| compound | symmetry | case | method | remark | result |
|---|---|---|---|---|---|
| Ag2AlBS4 | I-4 | In substituting for B, 1 in 5 | DD-r2SCANH | - | theoretical largest energy gap near the Fermi level 3.420 eV; theoretical ε(lowest unoccupied) − ε(highest occupied) 3.420 eV |
| F1 Se2 | P1, #1 | Cl_Se center (site 4 of 4), 12.5% Cl doping | HSE06+D3(BJ) | doubtful: a missing or small moment may come from starting with too little spin, or none | theoretical largest energy gap near the Fermi level 0.777 eV; theoretical ε(lowest unoccupied) − ε(highest occupied) 0.000 eV; total spin magnetic moment of the cell 0.000 Bohr magnetons; maximum local spin moment 0.000 Bohr magnetons |